Computed values

r²SCAN run on a-In–Ga–Zn–O with cation ratio In:Ga:Zn = 2:3:1, O atom (bonded to 2 In, 1 Ga and 1 Zn at 2.00 to 2.32 Å), defect-free, quenched sample 2 (remark: such values missed their lab check; a learned potential made the glass) finished: C_Q (e²qQ/h) of ¹⁷O = -2.93 MHz, η (EFG) = 0.24
PBEsol run on W on the Si site at the Σ11 (113)[1-10] symmetric tilt grain boundary of fluorite-structured CoSi₂, 1.07 solute atoms per nm² (remark: not checked against measurements) finished: segregation energy at the most favourable site relative to the corresponding bulk CoSi₂ site, negative if bound = -0.24 eV
optB88-vdW//r2SCAN+rVV10 run on amorphous Al2O3 with 7.2 OH per nm², reaction [C4H9O3P]H* + MoOCl4 → [C4H9O3P]MoOCl3* + HCl at a full inhibitor layer of butylphosphonic acid (bound by BuPO3H2 + OH* → PC4H10O3* + H2O; 5.4 per nm²), less one molecule per cell,, 1.11 nm² cell (remark: not checked against measurements; one patch of a glass that a learned potential made; the reference layer relaxed to a lower form; the slab has a lower form) finished: transition-state energy relative to the separated reactants = 0.08 eV, ΔE‡ (from the adsorbed state) = 1.18 eV
ωB97M-V//r2SCAN+rVV10 run on non-crystalline SiO₂ with 4.1 surface OH groups per square nanometer, reaction Mo(CO)6 → Mo(CO)5* + CO at a full inhibitor layer of 2,2,6,6-tetramethyl-3,5-heptanedione (enol) (bound by Hthd + OH* → C11H19O2* + H2O; 1.4 per nm²), 1.45 nm² cell (remark: not checked against measurements; one patch of a glass that a learned potential made; the reference layer relaxed to a lower form; the separated products may be too high; the slab has a lower form) finished: ΔE, separated reactants → separated products = 0.61 eV
one-shot HSE06 on r2SCAN+rVV10 orbitals and geometries run on unsupported (011) nanosheet comprising 8 cationic layers of orthorhombic Pca21-ZrO₂, polar axis c, 1×2 cell, with 3 × (OH⁻ added on the positive face and H⁺ added on the negative face) per 76 Å² cell (remark: not checked against measurements; includes the effect of the field from its faces' net charge; it may have no barrier to the lower form; rough, as the bare film leaves this phase; only metastable) finished: reaction energy relative to the bare film per pair of charges added to the surfaces, with uptake of H₂O (negative if favorable) = -0.877 eV
r2SCAN+rVV10 run on a-Si₃N₄ with 4.3 NH₂/nm² and 4.3 NH/nm², reaction [C5H7O2]* + Hf(OtBu)4 → OtBu* + [C5H7O2]Hf(OtBu)3 (Hf(OtBu)4 = tetrakis(tert-butoxo)hafnium) at a full inhibitor layer of acetylacetone (enol) (bound by Hacac + NH2* → C5H7O2* + NH3; 3.4 per nm²), 1.16 nm² cell (remark: not checked against measurements; from a constrained structure, not a true saddle; its edge-sharing tetrahedra may be unusually reactive; one patch of a glass that a learned potential made; the slab has a lower form) finished: transition-state energy relative to the separated reactants = 6.08 eV
LAK on r2SCAN geometries run on low-density amorphous InGaZnO₄ (4.75 g/cm³), O atom (bonded to 3 In and 1 Ga; to 2 In and 1 Ga without the defect; 3.90 Å from the defect) at an O vacancy (charge 0; the missing O was bonded to 3 In; nearest metals In at 1.9 Å, In at 2.1 Å, In at 2.4 Å, Ga at 3.3 Å and Ga at 3.6 Å) (remark: such values missed their lab check; a learned potential made the glass) finished: C_Q (e²qQ/h) of ¹⁷O = 2.99 MHz
r2SCAN+rVV10 on rev-vdW-DF2 geometries run on clean monoclinic HfO₂(-111), ordered monolayer of the amine C10H6F17N (R-NH2 → RNH2*, R = 1H,1H,2H,2H-perfluorodecyl) (remark: this kind of calculation missed its lab check) finished: surface coverage giving the lowest energy per molecule, out of 2.29 and 3.44 = 2.29 molecules/nm²
PBEsol + dilute-defect thermodynamics with r2SCAN vibrations run on Zr₃Al intermetallic [Pm-3m, cubic], Al(Zr) center (remark: not checked against measurements) finished: log10 of the equilibrium defect site fraction (per lattice site) at 400 °C, on-stoichiometry = -5.8, log10 of the equilibrium defect concentration per lattice site at 400 °C with 0.2 at.% excess Al = -2.7, log10 of the equilibrium defect concentration per lattice site at 400 °C with 0.2 at.% excess Zr = -9.0
r2SCAN+rVV10 run on H-terminated Si(111) with one H per top-layer Si atom, etch step (*Si)Ge(OH)3 + H2O(g) → *SiH + Ge(OH)4(g) (H2O breaking the last Ge-Si back bond), 1.15 nm² cell finished: r(Ge-O) at the TS, bond formed = 1.93 Å, r(Si-H) at the TS, bond formed = 2.15 Å, interatomic O-H distance in the activated complex (bond cleaved by the reaction) = 1.04 Å, interatomic Ge-Si distance in the activated complex (bond cleaved by the reaction) = 3.35 Å, lower bound on the imaginary frequency of the transition state = 143 cm-1
rev-vdW-DF2 run on CCHCHCC(a) → CCHCHC(a) + C(a) on the ruthenium (0001) surface finished: stretched C–C distance of the dissociating bond in the transition state = 2.01 Å, TS imaginary mode frequency with a frozen slab (absolute value) = 273 cm-1, net QTAIM charge on the adsorbate in the transition state = -1.37 e, zero-point energy correction to the forward activation energy = -0.07 eV
r²SCAN run on amorphous In-Ga oxide (In:Ga = 2:1), O atom (bonded to 2 In and 1 Ga; to 3 In and 1 Ga without the defect; 2.78 Å from the defect) at an O vacancy holding one H (charge -1; as H on metal; the missing O was bonded to 3 In and 1 Ga; nearest metals In at 1.7 Å, Ga at 2.2 Å, In at 2.2 Å, Ga at 2.5 Å and Ga at 3.5 Å) (remark: not checked against measurements; a learned potential made the glass; metals trap two of the electrons, and in HSE06 such forms are almost never as stable as charge +1; without the cell's charged background, about 0.2 eV higher per unit of positive charge; with the core hole its sign may differ) finished: ΔEB(O 1s, initial state) with respect to the pristine-film O average = 0.03 eV, defect-induced initial-state shift in the O 1s binding energy of the same atom = -0.36 eV
RPBE//rev-vdW-DF2 run on cyclo-C(CH₂CH₃)(O)CHCHCHCHCH_ads at the Mo(321) surface (remark: the same calculation in rev-vdW-DF2 missed its lab check) finished: ΔEf (vs. CH₄(g), H₂O(g), H₂(g)) = 7.71 eV
RPBE//rev-vdW-DF2 run on H adsorbed on the Ni/Si-terminated NiSi(111) surface with 10.4 preadsorbed Si atoms per nm², 1.16 nm² cell (remark: the same calculation in rev-vdW-DF2 missed its lab check on clean surfaces) finished: reaction energy of formation from gaseous H₂ = -0.58 eV, change in adsorption energy relative to the clean surface (positive = weaker binding) = -0.05 eV
RPBE//rev-vdW-DF2 run on CH₂N* → HCN* + H* on the Al-terminated θ-CuAl₂(001) surface (remark: the surface itself rearranges) finished: ETS − EIS, with the adsorbed reactant as initial state = 1.33 eV
RPBE + defect scattering theory run on titanium disilicide [Fddd, orthorhombic], Fᵢ center, with a the shortest axis and c the longest (remark: not checked against measurements; a host atom left its site as it relaxed) finished: Tr(Δρ0)/(3c) (c → 0) = 22.3 μΩ cm per at.%
rev-vdW-DF2//r2SCAN+rVV10 run on clean (0001) surface of cobalt, reaction Ru(tmm)(CO)3 → Ru(tmm)(CO)2* + CO* (Ru(tmm)(CO)3 = tricarbonyl(trimethylenemethane)ruthenium) at a full inhibitor layer of acetic acid (bound by AcOH → C2H3O2* + ½ H2; 6.8 per nm²), less one molecule per cell,, 1.47 nm² cell (remark: not checked against measurements; from a constrained structure, not a true saddle; the inhibitors move aside, over an unknown barrier; the top may be a constrained point on the way into the layer) finished: transition-state energy relative to the separated reactants = 1.91 eV, change in transition-state energy due to the inhibitor (inhibited − uninhibited, most favorable site on each) = 4.32 eV
PBEsol run on molybdenum phosphide [P-6m2, hexagonal], WC-type structure, in tension along [2-1-10], other stresses relaxed (remark: the same calculation in r2SCAN missed its lab check) finished: ideal tensile strength (first maximum of the true stress) = 22.5 GPa
ωB97X-D3(BJ) run on gaseous InMe(iBu)⁺, singlet, cation of: isobutyl(methyl)indium finished: center-to-ligand d_min(In–C) = 2.086 Å, longest In(center)–C(ligand) distance = 2.103 Å, angle subtended at In by two C atoms = 179 deg
harmonic transition-state theory on rev-vdW-DF2 run on RuH₂* dissociation to RuH* + H* over the Ru/Si-terminated CsCl-type RuSi(110) slab (remark: this method missed its lab check on barriers) finished: log₁₀ of the forward rate constant kf (s⁻¹) at 200 °C = 8.0, log₁₀ of the forward rate constant kf (s⁻¹) at 300 °C = 8.9, log₁₀ of the forward rate constant kf (s⁻¹) at 400 °C = 9.5, common logarithm of the rate constant of the back reaction in s⁻¹ per site, at 300 °C and unit coverages = 12.0